First-principles data

* Hg3SeTe2 in P3m1: GGA-PBE (remark: doubtful: the k-mesh, or the interpolation on it, may be too coarse) isotropic shear modulus μ (Hill approximation) 12.39 GPa, E_VRH 33.37 GPa, elastic modulus C11 56.22 GPa, elastic modulus C12 28.67 GPa, Hill-averaged Poisson ratio 0.347, aggregate compressional wave velocity VP 2.660 km s⁻¹